Computed values

According to transition-state theory on r2SCAN+rVV10, the reaction Si-C + H2O → Si-OH + H-C of one molecule with one Si-C bond in a-SiCN:H with 39 at.% H (modeled as Si₃₆N₂₂C₂₈H₅₄) (at one 1.92 Å bond picked for a low transition state, with the attacked Si bonded to 2 N and 2 C, and the leaving C to 1 H and 3 Si at angles of 93°, 102° and 146° to the bond) (remark: not checked against measurements; the glass is a bond-switching model; no tunnelling or back reaction) has a log10 of the frequency factor in s⁻¹ at 25 °C, zero-point term included of 11.8, a base-10 logarithm of the unimolecular rate constant in s⁻¹ for reaction of the pre-reactive complex at 400 °C of 3.8, a reaction rate per bond at 400 °C in equilibrium with a gas reservoir at 1 bar (log10 of the value in s⁻¹) of 1.5, a log10 of the frequency factor in s⁻¹ at 400 °C, zero-point term included of 10.8, a base-10 logarithm of the unimolecular rate constant in s⁻¹ for reaction of the pre-reactive complex at 900 °C of 6.4 and a reaction rate per bond at 900 °C in equilibrium with a gas reservoir at 1 bar (log10 of the value in s⁻¹) of 3.2. According to transition-state theory on r2SCAN+rVV10, the reaction Si-O + H2S → Si-SH + H-O of one molecule with one Si-O bond in organosilicate glass (SiCOH) with two methyl groups to three Si (modelled as Si27C18O45H54) (at one 1.62 Å bond picked as typical, with the attacked Si bonded to 4 O, and the leaving O to 2 Si at an angle of 139° to the bond) (remark: not checked against measurements; the glass is a bond-switching model; rough, as the saddle's unstable mode wasn't resolved; no tunnelling or back reaction) has a log10 of the frequency factor in s⁻¹ at 900 °C, zero-point term included of 11.0. At the transition-state theory on r2SCAN+rVV10 level, the reaction Si-H + HF → Si-F + H2 of one molecule with one Si-H bond in hydrogenated amorphous silicon carbide (SiC:H) with 42% H (modelled as Si40C44H60) (at one 1.48 Å bond picked as typical, with the attacked Si bonded to 1 H and 3 C, and the leaving H to 1 Si) (remark: not checked against measurements; the glass is a bond-switching model; no tunnelling or back reaction) shows a log10 of the frequency factor in s⁻¹ at 25 °C, zero-point term included of 13.2, a base-10 logarithm of the unimolecular rate constant in s⁻¹ for reaction of the pre-reactive complex at 400 °C of -1.1, a reaction rate per bond at 400 °C in equilibrium with a gas reservoir at 1 bar (log10 of the value in s⁻¹) of -5.1, a log10 of the frequency factor in s⁻¹ at 400 °C, zero-point term included of 12.5, a base-10 logarithm of the unimolecular rate constant in s⁻¹ for reaction of the pre-reactive complex at 900 °C of 4.5 and a reaction rate per bond at 900 °C in equilibrium with a gas reservoir at 1 bar (log10 of the value in s⁻¹) of -0.4. At the transition-state theory on r2SCAN+rVV10 level, the reaction Si-F + H2O → Si-OH + HF of one molecule with one Si-F bond in amorphous fluorinated silicon oxide (SiOF) with 7 at.% fluorine (simulation cell Si₃₆F₈O₆₈) (at one 1.58 Å bond picked for a low product, with the attacked Si bonded to 1 F and 3 O, and the leaving F to 1 Si) (remark: not checked against measurements; the glass is a bond-switching model; no tunnelling or back reaction) shows a log10 of the frequency factor in s⁻¹ at 900 °C, zero-point term included of 10.4. At the transition-state theory on r2SCAN+rVV10 level, the reaction Si-O + NH3 → Si-NH2 + H-O of one molecule with one Si-O bond in amorphous-phase Si₄O₅N₂ (at one 1.61 Å bond picked as typical, with the attacked Si bonded to 3 O and 1 N, and the leaving O to 2 Si at an angle of 131° to the bond) (remark: not checked against measurements; a learned potential made the glass; the attacked bond doesn't fully break; no tunnelling or back reaction) shows a log10 of the frequency factor in s⁻¹ at 900 °C, zero-point term included of 13.9. According to transition-state theory on r2SCAN+rVV10, the reaction Si-N + H2S → Si-SH + H-N of one molecule with one Si-N bond in amorphous-phase Si₃N₄ (at one 1.82 Å bond picked for a low transition state, with the attacked Si bonded to 4 N, and the leaving N to 3 Si at angles of 90° and 134° to the bond) (remark: not checked against measurements; a learned potential made the glass; other bonds change too; the highest of 2 saddles; the molecule is no longer intact at the start; no tunnelling or back reaction) has a log10 of the frequency factor in s⁻¹ at 25 °C, zero-point term included of 14.1, a base-10 logarithm of the unimolecular rate constant in s⁻¹ for reaction of the pre-reactive complex at 400 °C of 10.5, a log10 of the frequency factor in s⁻¹ at 400 °C, zero-point term included of 13.6, a base-10 logarithm of the unimolecular rate constant in s⁻¹ for reaction of the pre-reactive complex at 900 °C of 11.7 and a log10 of the frequency factor in s⁻¹ at 900 °C, zero-point term included of 13.5. At the transition-state theory on r2SCAN+rVV10 level, the reaction Si-N + NH3 → Si-NH2 + H-N of one molecule with one Si-N bond in amorphous Si2N2O (at one 1.79 Å bond picked for a low transition state, with the attacked Si bonded to 4 N, and the leaving N to 3 Si at angles of 93° and 156° to the bond) (remark: not checked against measurements; a learned potential made the glass; no tunnelling or back reaction) shows a log10 of the frequency factor in s⁻¹ at 900 °C, zero-point term included of 13.2. At the transition-state theory on r2SCAN+rVV10 level, the reaction Si-O + HF → Si-F + H-O of one molecule with one Si-O bond in amorphous SiOₓ with x = 1.75 (modelled as Si40O70) (at one 1.63 Å bond picked as typical, with the attacked Si bonded to 3 O and 1 Si, and the leaving O to 2 Si at an angle of 147° to the bond) (remark: not checked against measurements; the glass is a bond-switching model; the attacked bond doesn't fully break; no tunnelling or back reaction) shows a log10 of the frequency factor in s⁻¹ at 900 °C, zero-point term included of 12.3. At the transition-state theory on r2SCAN+rVV10 level, the reaction Si-C + H2 → Si-H + H-C of one molecule with one Si-C bond in H-containing amorphous SiOCN (11 at.% H, simulated as Si₄₀O₄₀N₁₈C₁₀H₁₄) (at one 1.98 Å bond picked for a low transition state, with the attacked Si bonded to 2 O, 1 N and 1 C, and the leaving C to 2 H and 2 Si at angles of 97°, 109° and 140° to the bond) (remark: not checked against measurements; the glass is a bond-switching model; other bonds change too; no tunnelling or back reaction) shows a log10 of the frequency factor in s⁻¹ at 900 °C, zero-point term included of 10.8. According to transition-state theory on r2SCAN+rVV10, the reaction Si-O + H2 → Si-H + H-O of one molecule with one Si-O bond in amorphous SiO2 (at one 1.62 Å bond picked for a low transition state, with the attacked Si bonded to 4 O, and the leaving O to 2 Si at an angle of 132° to the bond) (remark: not checked against measurements; a learned potential made the glass; no tunnelling or back reaction) has a log10 of the frequency factor in s⁻¹ at 25 °C, zero-point term included of 11.0, a base-10 logarithm of the unimolecular rate constant in s⁻¹ for reaction of the pre-reactive complex at 400 °C of -5.2, a reaction rate per bond at 400 °C in equilibrium with a gas reservoir at 1 bar (log10 of the value in s⁻¹) of -9.1, a log10 of the frequency factor in s⁻¹ at 400 °C, zero-point term included of 11.0, a base-10 logarithm of the unimolecular rate constant in s⁻¹ for reaction of the pre-reactive complex at 900 °C of 1.5 and a reaction rate per bond at 900 °C in equilibrium with a gas reservoir at 1 bar (log10 of the value in s⁻¹) of -2.4. At the transition-state theory on r2SCAN+rVV10 level, the reaction Si-O + HCl → Si-Cl + H-O of one molecule with one Si-O bond in phosphorus-doped oxide (PSG) with 1 P per 8 Si (Si₃₂P₄O₇₄ cell) (at one 1.63 Å bond picked for a low transition state, with the attacked Si bonded to 4 O, and the leaving O to 2 Si at an angle of 127° to the bond) (remark: not checked against measurements; the glass is a bond-switching model; rough, as the saddle's unstable mode wasn't resolved; no tunnelling or back reaction) shows a log10 of the frequency factor in s⁻¹ at 25 °C, zero-point term included of 11.8, a base-10 logarithm of the unimolecular rate constant in s⁻¹ for reaction of the pre-reactive complex at 400 °C of 4.6, a reaction rate per bond at 400 °C in equilibrium with a gas reservoir at 1 bar (log10 of the value in s⁻¹) of 0.5, a log10 of the frequency factor in s⁻¹ at 400 °C, zero-point term included of 11.7, a base-10 logarithm of the unimolecular rate constant in s⁻¹ for reaction of the pre-reactive complex at 900 °C of 7.5 and a reaction rate per bond at 900 °C in equilibrium with a gas reservoir at 1 bar (log10 of the value in s⁻¹) of 2.6. At the transition-state theory on r2SCAN+rVV10 level, the reaction B-O + H2O → B-OH + H-O of one molecule with one B-O bond in Si₂₈B₆P₄O₇₅ model of BPSG with three B and two P for every 14 Si (at one 1.36 Å bond picked for a low product, with the attacked B bonded to 3 O, and the leaving O to 1 B and 1 Si at an angle of 149° to the bond) (remark: not checked against measurements; the glass is a bond-switching model; no tunnelling or back reaction) shows a log10 of the frequency factor in s⁻¹ at 25 °C, zero-point term included of 13.5, a base-10 logarithm of the unimolecular rate constant in s⁻¹ for reaction of the pre-reactive complex at 400 °C of 3.2, a reaction rate per bond at 400 °C in equilibrium with a gas reservoir at 1 bar (log10 of the value in s⁻¹) of 0.1, a log10 of the frequency factor in s⁻¹ at 400 °C, zero-point term included of 12.5, a base-10 logarithm of the unimolecular rate constant in s⁻¹ for reaction of the pre-reactive complex at 900 °C of 6.8 and a reaction rate per bond at 900 °C in equilibrium with a gas reservoir at 1 bar (log10 of the value in s⁻¹) of 2.2. According to transition-state theory on r2SCAN+rVV10, the reaction Si-H + H2 → Si-H + H2 of one molecule with one Si-H bond in hydrogenated amorphous silicon nitride (SiN:H) with 20% H (modelled as Si44N62H26) (at one 1.48 Å bond picked for a low transition state, with the attacked Si bonded to 1 H and 3 N, and the leaving H to 1 Si) (remark: not checked against measurements; the glass is a bond-switching model; other bonds change too; no tunnelling or back reaction) has a log10 of the frequency factor in s⁻¹ at 25 °C, zero-point term included of 9.4, a base-10 logarithm of the unimolecular rate constant in s⁻¹ for reaction of the pre-reactive complex at 400 °C of -4.5, a reaction rate per bond at 400 °C in equilibrium with a gas reservoir at 1 bar (log10 of the value in s⁻¹) of -6.9, a log10 of the frequency factor in s⁻¹ at 400 °C, zero-point term included of 9.4, a base-10 logarithm of the unimolecular rate constant in s⁻¹ for reaction of the pre-reactive complex at 900 °C of 1.2 and a reaction rate per bond at 900 °C in equilibrium with a gas reservoir at 1 bar (log10 of the value in s⁻¹) of -1.2. At the transition-state theory on r2SCAN+rVV10 level, the reaction Si-C + H2 → Si-H + H-C of one molecule with one Si-C bond in amorphous Si-O-C network in which 9% of the atoms are C and none are H (model stoichiometry Si₄₂C₁₀O₆₄) (at one 2.05 Å bond picked for a low transition state, with the attacked Si bonded to 2 O and 2 C, and the leaving C to 4 Si at angles of 100°, 101° and 113° to the bond) (remark: not checked against measurements; the glass is a bond-switching model; other bonds change too; no tunnelling or back reaction) shows a log10 of the frequency factor in s⁻¹ at 25 °C, zero-point term included of 7.7, a base-10 logarithm of the unimolecular rate constant in s⁻¹ for reaction of the pre-reactive complex at 400 °C of -3.6, a reaction rate per bond at 400 °C in equilibrium with a gas reservoir at 1 bar (log10 of the value in s⁻¹) of -5.1, a log10 of the frequency factor in s⁻¹ at 400 °C, zero-point term included of 8.0, a base-10 logarithm of the unimolecular rate constant in s⁻¹ for reaction of the pre-reactive complex at 900 °C of 1.3 and a reaction rate per bond at 900 °C in equilibrium with a gas reservoir at 1 bar (log10 of the value in s⁻¹) of -0.2. According to transition-state theory on r2SCAN+rVV10, the reaction Si-C + H2 → Si-H + H-C of one molecule with one Si-C bond in organosilicate glass (SiCOH) with CH2 as a quarter of its bridges (modelled as Si32C16O48H32) (at one 1.86 Å bond picked for a low transition state, with the attacked Si bonded to 1 O and 3 C, and the leaving C to 2 H and 2 Si at angles of 99°, 107° and 132° to the bond) (remark: not checked against measurements; the glass is a bond-switching model; other bonds change too; no tunnelling or back reaction) has a log10 of the frequency factor in s⁻¹ at 25 °C, zero-point term included of 12.1, a base-10 logarithm of the unimolecular rate constant in s⁻¹ for reaction of the pre-reactive complex at 400 °C of -8.2, a reaction rate per bond at 400 °C in equilibrium with a gas reservoir at 1 bar (log10 of the value in s⁻¹) of -13.9, a log10 of the frequency factor in s⁻¹ at 400 °C, zero-point term included of 11.9, a base-10 logarithm of the unimolecular rate constant in s⁻¹ for reaction of the pre-reactive complex at 900 °C of 0.2 and a reaction rate per bond at 900 °C in equilibrium with a gas reservoir at 1 bar (log10 of the value in s⁻¹) of -5.2. At the transition-state theory on r2SCAN+rVV10 level, the reaction Si-N + H2 → Si-H + H-N of one molecule with one Si-N bond in Si₅₂N₅₆H₁₆ supercell representing Si-rich amorphous SiN:H with 13 at% H (at one 1.85 Å bond picked for a low transition state, with the attacked Si bonded to 4 N, and the leaving N to 3 Si at angles of 110° and 131° to the bond) (remark: not checked against measurements; the glass is a bond-switching model; no tunnelling or back reaction) shows a log10 of the frequency factor in s⁻¹ at 25 °C, zero-point term included of 10.6, a base-10 logarithm of the unimolecular rate constant in s⁻¹ for reaction of the pre-reactive complex at 400 °C of 0.6, a reaction rate per bond at 400 °C in equilibrium with a gas reservoir at 1 bar (log10 of the value in s⁻¹) of -2.8, a log10 of the frequency factor in s⁻¹ at 400 °C, zero-point term included of 10.5, a base-10 logarithm of the unimolecular rate constant in s⁻¹ for reaction of the pre-reactive complex at 900 °C of 4.7 and a reaction rate per bond at 900 °C in equilibrium with a gas reservoir at 1 bar (log10 of the value in s⁻¹) of 1.3. At the transition-state theory on r2SCAN+rVV10 level, the reaction Si-O + H2O → Si-OH + H-O of one molecule with one Si-O bond in glassy SiO_x at x = 1.5 (Si₄₄O₆₆ structural model) (at one 1.65 Å bond picked for a low transition state, with the attacked Si bonded to 3 O and 1 Si, and the leaving O to 2 Si at an angle of 121° to the bond) (remark: not checked against measurements; the glass is a bond-switching model; the highest of 2 saddles; no tunnelling or back reaction) shows a log10 of the frequency factor in s⁻¹ at 900 °C, zero-point term included of 12.6. At the transition-state theory on r2SCAN+rVV10 level, the reaction Ta-O + H2O → Ta-OH + H-O of one molecule with one Ta-O bond in amorphous-phase Ta₂O₅ (at one 2.06 Å bond picked for a low transition state, with the attacked Ta bonded to 5 O, and the leaving O to 2 Ta at an angle of 139° to the bond) (remark: not checked against measurements; a learned potential made the glass; other bonds change too; includes the molecule's move from another atom, where it may react more easily; the attacked bond doesn't fully break; no tunnelling or back reaction) shows a log10 of the frequency factor in s⁻¹ at 25 °C, zero-point term included of 14.7, a log10 of the frequency factor in s⁻¹ at 400 °C, zero-point term included of 13.6 and a log10 of the frequency factor in s⁻¹ at 900 °C, zero-point term included of 13.3. According to transition-state theory on r2SCAN+rVV10, the reaction Si-O + H2O → Si-OH + H-O of one molecule with one Si-O bond in amorphous SiO₂ network averaging 1/6 OH group per Si atom (model stoichiometry Si₃₆O₇₅H₆) (at one 1.62 Å bond picked as typical, with the attacked Si bonded to 4 O, and the leaving O to 2 Si at an angle of 142° to the bond) (remark: not checked against measurements; the glass is a bond-switching model; no tunnelling or back reaction) has a log10 of the frequency factor in s⁻¹ at 25 °C, zero-point term included of 13.8, a base-10 logarithm of the unimolecular rate constant in s⁻¹ for reaction of the pre-reactive complex at 400 °C of -1.3, a reaction rate per bond at 400 °C in equilibrium with a gas reservoir at 1 bar (log10 of the value in s⁻¹) of -3.7, a log10 of the frequency factor in s⁻¹ at 400 °C, zero-point term included of 12.7, a base-10 logarithm of the unimolecular rate constant in s⁻¹ for reaction of the pre-reactive complex at 900 °C of 4.3 and a reaction rate per bond at 900 °C in equilibrium with a gas reservoir at 1 bar (log10 of the value in s⁻¹) of 0.1. According to transition-state theory on r2SCAN+rVV10, the reaction Ta-N + H2O → Ta-OH + H-N of one molecule with one Ta-N bond in amorphous Ta3N5 (at one 2.09 Å bond picked as typical, with the attacked Ta bonded to 5 N, and the leaving N to 4 Ta at angles of 97°, 99° and 148° to the bond) (remark: not checked against measurements; a learned potential made the glass; other bonds change too; the attacked bond doesn't fully break; no tunnelling or back reaction) has a log10 of the frequency factor in s⁻¹ at 25 °C, zero-point term included of 14.7, a log10 of the frequency factor in s⁻¹ at 400 °C, zero-point term included of 13.8 and a log10 of the frequency factor in s⁻¹ at 900 °C, zero-point term included of 13.6. At the transition-state theory on r2SCAN+rVV10 level, the reaction Si-O + H2O → Si-OH + H-O of one molecule with one Si-O bond in organosilicate glass (SiCOH) with one methyl group to three Si (modelled as Si30C10O55H30) (at one 1.62 Å bond picked for a low transition state, with the attacked Si bonded to 4 O, and the leaving O to 2 Si at an angle of 122° to the bond) (remark: not checked against measurements; the glass is a bond-switching model; no tunnelling or back reaction) shows a log10 of the frequency factor in s⁻¹ at 25 °C, zero-point term included of 12.5, a base-10 logarithm of the unimolecular rate constant in s⁻¹ for reaction of the pre-reactive complex at 400 °C of 4.5, a reaction rate per bond at 400 °C in equilibrium with a gas reservoir at 1 bar (log10 of the value in s⁻¹) of 1.3, a log10 of the frequency factor in s⁻¹ at 400 °C, zero-point term included of 11.5, a base-10 logarithm of the unimolecular rate constant in s⁻¹ for reaction of the pre-reactive complex at 900 °C of 7.2 and a reaction rate per bond at 900 °C in equilibrium with a gas reservoir at 1 bar (log10 of the value in s⁻¹) of 3.1. According to transition-state theory on r2SCAN+rVV10, the reaction Si-O + H2O → Si-OH + H-O of one molecule with one Si-O bond in amorphous Al2SiO5 (at one 1.6 Å bond picked as typical, with the attacked Si bonded to 4 O, and the leaving O to 2 Si at an angle of 137° to the bond) (remark: not checked against measurements; a learned potential made the glass; other bonds change too; includes the molecule's move from another atom, where it may react more easily; rough, as the saddle's unstable mode wasn't resolved; the attacked bond doesn't fully break; a higher saddle may lie on the way; no tunnelling or back reaction) has a log10 of the frequency factor in s⁻¹ at 25 °C, zero-point term included of 12.5, a log10 of the frequency factor in s⁻¹ at 400 °C, zero-point term included of 12.6 and a log10 of the frequency factor in s⁻¹ at 900 °C, zero-point term included of 12.6. At the transition-state theory on r2SCAN+rVV10 level, the reaction Si-H + H2O → Si-OH + H2 of one molecule with one Si-H bond in H₁₂Si₁₀₈ model of a-Si:H with 10% H (at one 1.49 Å bond picked as typical, with the attacked Si bonded to H at 1.49, H at 1.49, Si at 2.30 and Si at 2.30 Å, and the leaving H to 1 Si) (remark: not checked against measurements; a learned potential made the glass; no tunnelling or back reaction) shows a log10 of the frequency factor in s⁻¹ at 25 °C, zero-point term included of 14.6, a base-10 logarithm of the unimolecular rate constant in s⁻¹ for reaction of the pre-reactive complex at 400 °C of 4.3, a log10 of the frequency factor in s⁻¹ at 400 °C, zero-point term included of 13.2, a base-10 logarithm of the unimolecular rate constant in s⁻¹ for reaction of the pre-reactive complex at 900 °C of 7.6 and a log10 of the frequency factor in s⁻¹ at 900 °C, zero-point term included of 12.8. According to transition-state theory on r2SCAN+rVV10, the reaction Zr-O + H2 → Zr-H + H-O of one molecule with one Zr-O bond in amorphous-phase ZrO₂ (at one 2.16 Å bond picked for a low product, with the attacked Zr bonded to 6 O, and the leaving O to 3 Zr at angles of 101° and 102° to the bond) (remark: not checked against measurements; a learned potential made the glass; other bonds change too; the attacked bond doesn't fully break; no tunnelling or back reaction) has a log10 of the frequency factor in s⁻¹ at 25 °C, zero-point term included of 13.0, a log10 of the frequency factor in s⁻¹ at 400 °C, zero-point term included of 12.9 and a log10 of the frequency factor in s⁻¹ at 900 °C, zero-point term included of 12.7.